Computed values

Formula; Symmetry; Method; E_f [eV per atom]
uranium molybdenum silicide (U2Mo3Si4); P21/c; GGA-PBEsol; -0.4